First-principles data

Calculations on an O atom (neighbours Ga at 1.88 Å (which has 4 O), Zn at 1.94 Å (4 O), In at 2.09 Å (4 O), Zn at 2.44 Å (5 O); 3.27 Å from the defect) at interstitial H (charge -1; as H on metal; nearest metals In at 1.8 Å, In at 2.0 Å, Ga at 2.7 Å, Zn at 2.7 Å and Zn at 3.0 Å) in amorphous InGaZnO<sub>4</sub> (a-InGaZnO<sub>4</sub>) with r2SCAN meta-GGA (remark: such values missed their lab check; a learned potential made the glass; usually not the lowest form at this charge; includes a lasting rearrangement of the glass) yield a ¹⁷O quadrupole coupling constant (C_Q) of 4.74 MHz and an EFG asymmetry parameter η of 0.13.
With r2SCAN meta-GGA, we obtain for an O atom (bonded to 1 Ga and 3 Zn; 3.02 Å from the defect) at an O vacancy holding one H (charge +1; as H on metal; the missing O was bonded to 1 In and 2 Zn; nearest metals Zn at 1.8 Å, In at 2.0 Å, Zn at 2.8 Å, Zn at 2.9 Å and Zn at 3.0 Å) in amorphous multicomponent oxide with In, Ga and Zn cations in a mole ratio of 1:1:2 (remark: such values missed their lab check; a learned potential made the glass) a ¹⁷O quadrupole coupling constant (C_Q) of 3.49 MHz and an EFG asymmetry parameter η of 0.34.